Calculated properties

An atomically thin sheet of monoclinic PtSnTiS<sub>6</sub> [Cm] (1-layer-thick film) was studied in rVV10, where its formation energy from the elements equals -0.68 eV/atom.
Within SevenNet-l3i5 (machine-learned potential), the neutral O vacancy (site 2 of 3) in orthorhombic MgSO<sub>4</sub> [Pmn2<sub>1</sub>] (pure-element reservoirs, 24-atom supercell) is found to have an E<sub>form</sub> of 2.56 eV.
Within DFT (PBEsol), a neutral H interstitial defect in tetragonal Au<sub>2</sub>SrBa<sub>4</sub>O<sub>8</sub> [I4/mmm] (60-atom supercell) is found to have a theoretical max. energy gap near E<sub>F</sub> of 1.450 eV and a theoretical energy of the lowest unoccupied state relative to the highest occupied state of 0.000 eV.
A (110)-oriented surface of cubic TaTlRa<sub>2</sub>O<sub>6</sub> [Fm-3m] (9.0 Å thick film) was studied in HSE06 hybrid DFT, where its electron affinity equals 4.58 eV.
Within optB88-vdW, roquesite (InCuS<sub>2</sub>) is found to have a theoretical max. energy gap near E<sub>F</sub> of 0.267 eV and a theoretical energy of the lowest unoccupied state relative to the highest occupied state of 0.267 eV. Measurements on InCuS2 (I-42d) find a band gap of 1.5 eV (chalcopyrite, 298 K).
A (110)-oriented surface of monoclinic Cr<sub>3</sub>Ca<sub>2</sub>O<sub>8</sub> [C2/m] (15.3 Å thick film) was studied in BEEF-vdW (remark: doubtful: it includes the strain energy of another functional's geometry), where its γ<sub>surf</sub> equals 0.70 J/m2.
The (10-10) surface of Zr3Ir2RhGa3 [P-62m] (18.6 Å film) was studied in r2SCAN meta-GGA, where its vacuum work function equals 4.12 eV.
A neutral Na antisite on the Ir site in rhombohedral IrNaS<sub>2</sub> [R-3m] (pure-element reservoirs, 28-atom supercell) was studied in PET-OMat-S (machine-learned potential), where its E<sub>form</sub> equals -0.25 eV.
A neutral Cu vacancy in MgCu2In [P63/mmc] (32-atom cell) was studied in r²SCAN+SOC, where its DOS within ~0.4 eV of E<sub>F</sub> equals 0.305 states/eV per atom.
Within HSE06 hybrid DFT, a neutral As antisite on the N site in monoclinic In<sub>4</sub>NP<sub>2</sub>As [Pm] (pure-element reservoirs, 32-atom supercell) (remark: doubtful: it includes the strain energy of another functional's geometry) is found to have an E<sub>form</sub> of -2.06 eV.
Within r2SCAN meta-GGA, Ag substituting for Al (4-fold site) in brownmillerite-type Al<sub>2</sub>Ca<sub>2</sub>O<sub>5</sub> (1-in-8 replacement) (remark: doubtful) is found to have a net spin magnetisation per cell of 0.134 μB and a maximum local spin moment of 0.023 μB.
A neutral Mg-on-Pt antisite in MgPtTe [F-43m] (24-atom cell) was studied in LAK, where its DOS within ~0.4 eV of E<sub>F</sub> equals 0.268 states/eV per atom.
Within rVV10, monoclinic ReMoS<sub>3</sub>Se [P2/m] is found to have a formation energy from the elements of -0.60 eV/atom.
Within r2SCAN meta-GGA, Rh substituting for Os in Li4OsH6 [R-3c] (1 in 4) is found to have an average distance from the dopant site to its 6 nearest neighbors of 1.696 Å.
Within DFT-LDA, a (010)-oriented surface of TiSi2-type TiGe<sub>2</sub> (10.7 Å thick film) is found to have a γ<sub>surf</sub> of 1.65 J/m2.
Within DFT (PBEsol), a (010)-oriented surface of orthorhombic Ag<sub>3</sub>SF<sub>2</sub> [Immm] (4.9 Å thick film) is found to have a theoretical E<sub>gap</sub> of 0.00 eV.
Within DFT (PBEsol), Hf2NbB6 [P6/mmm] is found to have an elastic constant C<sub>33</sub> of 450.6 GPa, an elastic constant C<sub>44</sub> of 262.9 GPa, a highest zone-center phonon frequency of the computed cell of 830.4 1/cm, a Poisson's ratio ν<sub>H</sub> in the Hill approximation of 0.170, an isotropic aggregate V<sub>P</sub> of 7.703 km/s and a shear sound speed (polycrystalline) of 4.858 km/s.
N substituting for C (next to 3 Hf and 3 Ta) in rhombohedral Ta<sub>2</sub>HfV<sub>2</sub>C<sub>5</sub> [R3m] (1-in-20 replacement) was studied in r2SCAN meta-GGA, where its a-axis length equals 3.110 Å, its cell length c equals 37.57 Å, its average distance from the dopant site to its 6 nearest neighbors equals 2.264 Å and its volumetric strain based on volume per atom equals -0.255 %.
A (10-10)-oriented surface of rhombohedral MgSr<sub>5</sub> [R32] (4.0 Å thick film) was studied in r2SCAN meta-GGA (remark: doubtful: it includes the strain energy of another functional's geometry), where its γ<sub>surf</sub> equals 0.39 J/m2.
Within HSE06 hybrid DFT, the neutral Al vacancy in tetragonal Al<sub>2</sub>PtRu [P4/mmm] (pure-element reservoirs, 32-atom supercell) (remark: doubtful: it includes the strain energy of another functional's geometry) is found to have an E<sub>form</sub> of 3.18 eV.
Li substituting for Ag in tetragonal In<sub>2</sub>AgNb [P4/mmm] (1-in-8 replacement) was studied in HSE06 hybrid DFT, where its DOS within ~0.4 eV of E<sub>F</sub> equals 0.230 states/eV per atom.
A (11-20)-oriented surface of rhombohedral MoTa<sub>7</sub> [R-3m] (4.6 Å thick film) was studied in HSE06 hybrid DFT, where its theoretical E<sub>gap</sub> equals 0.00 eV.
Within DFT (PBEsol), the neutral Ge vacancy (next to 1 Mo, 5 Si and 4 W) in tetragonal MoW<sub>3</sub>Ge<sub>4</sub>Si<sub>4</sub> [P4mm] (pure-element reservoirs, 48-atom supercell) is found to have an E<sub>form</sub> of 1.92 eV.
Within PBE0, Zn substituting for S (site 2 of 3) in HfS3 [P21/m] (1 in 24) (remark: doubtful) is found to have a theoretical max. energy gap near E<sub>F</sub> of 1.646 eV. When undoped HfS3 (ZrSe3 type, P21/m) is measured, the optical gap is 1.95 eV (diffuse reflectance spectroscopy).
The (110) surface of YZrCo2 [P4/mmm] (6.8 Å film) was studied in HSE06 hybrid DFT (remark: doubtful), where its magnetic moment per atom equals 0.41 μB/atom.
Within PBEsol+D3, rhombohedral As<sub>3</sub>Se<sub>2</sub>SCl<sub>3</sub> [R3] is found to have a bulk modulus K of 40 GPa.
A (010) surface slab of NiCo<sub>2</sub>AgF<sub>8</sub> (ca. 10 Å thick, in the ordered crystal's own setting) was studied in DFT (PBEsol) (remark: not the ground state), where its vacuum work function equals 6.26 eV.
Al substituting for Ge (next to 1 Ga and 2 Ge) in monoclinic Ga<sub>2</sub>Ca<sub>3</sub>Ge<sub>4</sub> [C2/m] (1-in-12 replacement) was studied in optPBE-vdW, where its DOS within ~0.4 eV of E<sub>F</sub> equals 0.242 states/eV per atom.
Within DD-r²SCANH, O substituting for N (site 1 of 4) in trigonal Al<sub>4</sub>GaBN<sub>6</sub> [P3] (1-in-18 replacement) is found to have a theoretical max. energy gap near E<sub>F</sub> of 3.799 eV, a theoretical energy of the lowest unoccupied state relative to the highest occupied state of 1.960 eV, a net spin magnetisation per cell of 1 μB and a maximum local spin moment of 0.234 μB.
Within r2SCAN meta-GGA, Nb substituting for Mo in GaMo<sub>2</sub>C MAX phase (1-in-16 replacement) is found to have an energy of substitution of -0.99 eV.
Within DFT (PBEsol), a (101)-oriented surface of tetragonal ZnCu<sub>2</sub>Br<sub>4</sub> [I-42m] (14.9 Å thick film) is found to have an electron affinity of 4.00 eV.
tetragonal Ni<sub>4</sub>HfSi<sub>2</sub> [P4<sub>2</sub>/mnm] was studied in r²SCAN+rVV10, where its DOS within ~0.4 eV of E<sub>F</sub> equals 0.717 states/eV per atom.